crystal	space group	method	result
Fe₂WAl	Fm3̄m	r2SCAN	real part of the relative permittivity at 633 nm 7.5; ε2 at 633 nm 24
CaCm(PO₄)₂	P1̄	r2SCAN	g(EF) 0.41 per eV per atom
BaTiF₆ (barium hexafluorotitanate)	R3̄	HSE06	calculated band gap Eg 7.21 eV
Rb2GeCl5F	I4mm	r2SCAN+rVV10	electron effective mass for density of states calculations 0.57 m_e; conduction band effective density of states Nc at 300 K 1.1e+19 cm⁻³; energy separation between the two lowest conduction bands 3.52 eV; effective hole mass 1.7 m_e; mdh* 3.3 m_e; effective density of states at the valence band edge at 300 K 1.5e+20 cm⁻³
MnSc₂NpO₈	Cmmm	r2SCAN	energy above the hull (EAH) 60 meV per atom; energy of cohesion 6.27 eV/atom; ρ 5.99 g/cm3; SOC-corrected formation energy -3.095 eV/atom
Tl2YGaBr6	R3	r2SCAN	band gap Eg neglecting spin-orbit coupling (r2SCAN) 3.16 eV
SrCa₂MgPd	P4/mmm	r2SCAN	volume 33.7 Å^3/atom
RbH₂Cl₃	C2/c	r2SCAN shifted to the HSE06 gap	n(0) 1.59; electronic contribution to the dielectric constant 2.53; n(589 nm) 1.61; static electronic birefringence 0.135; birefringence (λ = 589 nm) 0.144; Abbe's number 48
Ni₁₂Al₄C	P4/mmm	r2SCAN	g(EF) 0.60 per eV per atom
B1 americium mononitride	-	r2SCAN	interband ε2 at 0.5 eV 9.8; interband ε2 at 0.75 eV 7.2; interband ε2 at 1 eV 11; interband ε2 at 1.25 eV 9.2; interband ε2 at 1.5 eV 6.3; interband ε2 at 2 eV 3.7
NaLiHfF₆	P3̄1c	r2SCAN	⟨q_Bader⟩(Na) 0.92 e; ⟨q_Bader⟩(Li) 0.92 e; ⟨q_Bader⟩(Hf) 2.90 e; ⟨q_Bader⟩(F) -0.79 e
C₁₄H₈N₂O₄	Pc	r2SCAN+rVV10	calculated Eg (direct) 2.43 eV
Ca₄RhPd	C2/c	r2SCAN	real part of the relative permittivity at 633 nm -5.2; ε2 at 633 nm 11
In4GaBr5	I4/m	r2SCAN+rVV10	hole effective mass in the ab plane 0.39 m_e; effective mass of holes in the c direction 0.43 m_e
HAsTeO₅	P2₁/c	r2SCAN+rVV10	energy above the hull (EAH) 6 meV per atom; energy of cohesion 3.96 eV/atom; ρ 4.74 g/cm3; SOC-corrected formation energy -1.179 eV/atom
Ti5Sn	P-62m	r2SCAN	volume 17.9 Å^3/atom